Computed values

Within r²SCAN+D3(BJ), a free-standing 2D crystal of BiSbSe3 (two layers, turned 180°, Se over Sb) is found to have a calculated direct band gap of 0.691 eV.
Within DFT-LDA, a sheet of MoSSe (two layers, turned 180°, S over a hollow) is found to have a calculated direct band gap of 1.098 eV.
Within LDA+SOC, a free-standing 2D crystal of ScSbSe2Te is found to have a calculated direct band gap of 0.165 eV.
Within HSE06@PBE, a free-standing 2D crystal of gallium selenide (GaSe) (two layers, turned 180°, Se over a hollow) is found to have a calculated direct band gap of 2.210 eV.
Within HSE06@PBE, a free-standing 2D crystal of platinum disulfide (PtS2) (two layers, turned 180°, S over a deeper S) is found to have a calculated direct band gap of 2.153 eV.
Within PBE+D3, a free-standing 2D crystal of Bi2SeTe2 is found to have a calculated direct band gap of 1.243 eV.
A free-standing 2D crystal of Bi2Se2Te (two layers, turned 180°, Se over Te) was studied in PBE+D3(BJ), where its calculated direct band gap equals 0.795 eV.
Within HSEsol, a free-standing 2D crystal of ordered GaSe0.5S0.5 (two layers, turned 180°, S over a hollow) is found to have a calculated direct band gap of 2.531 eV.